compound; space group; system; theory; mean surface energy [J/m²]; mean tensile surface stress averaged over directions [N/m]
EuSn3(110) surface; Pm-3m; top layer EuSn, then 2 Sn and, on the other side, top layer 2 Sn, then EuSn; r2SCAN meta-GGA; 0.63; 0.5
HfRh4Zn3; P4/mmm; (001) surface, ending in 2 Zn over 2 Rh and, on the other side, ending in 2 Rh over HfZn; r2SCAN meta-GGA; 2.03; 1.1